DFT results

formula & symmetry & system & method & remark & result \\
\hline
HfZn3 & Pm-3m & - & GGA-PBEsol & - & density of states within about 0.2 eV of the Fermi level 0.592 states/eV per atom; mean Fermi velocity 4.950 10⁵ m/s; shear modulus (Hill average) 50.29 GPa; Young's modulus (Hill average) 131.9 GPa; elastic constant C11 148.4 GPa; elastic constant C12 101.2 GPa \\
Ti-Au-Ga compound TiAu$_{2}$Ga & Fm-3m, #225 & - & r²SCAN & doubtful: the average over energy may be far from the value at the Fermi level itself, and can even change the other way & density of states within about 0.2 eV of the Fermi level 0.468 states/eV per atom \\
nickel titanium germanide (Ni$_{4}$TiGe$_{3}$) & Im-3m, #229 & - & HSE & - & density of states within about 0.2 eV of the Fermi level 0.501 states/eV per atom \\
Hf-Fe-Pd compound HfFe$_{4}$Pd & F-43m, #216 & - & HSE & - & density of states within about 0.2 eV of the Fermi level 0.458 states/eV per atom; spin polarisation near the Fermi level -26.81 %; largest spin moment on one atom 2.998 μB \\
Pt-Ag compound PtAg$_{3}$ & Pm-3m, #221 & uniaxial [111] strain of +3% & r²SCAN & - & density of states within about 0.2 eV of the Fermi level 0.272 states/eV per atom; energy relative to the unstrained cell 6.851 meV/atom; uniaxial stress, positive in tension 4.321 GPa \\
YNi3Cu2 & P6/mmm & +1.5% biaxial strain in the (0001) plane, other dimensions held & r²SCAN+rVV10 & - & density of states within about 0.2 eV of the Fermi level 0.674 states/eV per atom; energy relative to the unstrained cell 6.464 meV/atom; mean in-plane stress, positive in tension 4.896 GPa \\
hafnium sulfide (Hf$_{2}$S) & P6$_{3}$/mmc, #194 & +2.4% equibiaxial strain in (10-10) & mBEEF & doubtful & density of states within about 0.2 eV of the Fermi level 0.498 states/eV per atom \\
CHfN$_{3}$Nb$_{3}$ & Amm2, #38 & - & HSE & - & density of states within about 0.2 eV of the Fermi level 0.230 states/eV per atom \\
Mg-Y-Fe compound Mg$_{2}$YFe$_{2}$ & I4/mmm, #139 & - & r²SCAN+SOC & - & density of states within about 0.2 eV of the Fermi level 0.573 states/eV per atom; largest spin moment on one atom 2.521 μB; largest orbital moment on one atom, in size 0.052 μB \\
Ti-Cu-Al compound TiCu$_{2}$Al$_{3}$ & P4/mmm, #123 & - & vdW-DF-cx & - & density of states within about 0.2 eV of the Fermi level 0.390 states/eV per atom \\
Y-Ru-Ni compound Y$_{3}$RuNi$_{2}$ & P4/mmm, #123 & - & r²SCAN & - & density of states within about 0.2 eV of the Fermi level 0.539 states/eV per atom \\
Ru-Cu-Al compound Ru$_{2}$CuAl$_{3}$ & Amm2, #38 & - & HSE & - & density of states within about 0.2 eV of the Fermi level 0.281 states/eV per atom; shear modulus (Hill average) 92.53 GPa; Young's modulus (Hill average) 236.3 GPa; Poisson's ratio (Hill average) 0.277; longitudinal speed of sound in a polycrystal 6.485 km/s; transverse speed of sound in a polycrystal 3.602 km/s \\
copper nickel aluminum phosphide (CuNi$_{4}$AlP) & P4/mmm, #123 & in the unit cell of PdNi$_{4}$AlP & GGA-PBEsol & - & density of states within about 0.2 eV of the Fermi level 0.449 states/eV per atom \\
tungsten titanium vanadium carbide (WTi$_{2}$VC$_{4}$) & Pmm2, #25 & - & HSE12s & - & density of states within about 0.2 eV of the Fermi level 0.529 states/eV per atom \\
ScTaC2 & R-3m & on the lattice of YTaC2 & HSE12 & - & density of states within about 0.2 eV of the Fermi level 0.091 states/eV per atom \\
Sr-Ca-Hg-Sn compound SrCaHg$_{2}$Sn$_{2}$ & P3m1, #156 & - & HSE12s & - & density of states within about 0.2 eV of the Fermi level 0.096 states/eV per atom; shear modulus (Hill average) 28.90 GPa; Young's modulus (Hill average) 70.86 GPa; elastic constant C11 91.92 GPa; elastic constant C12 40.20 GPa; elastic constant C13 22.97 GPa \\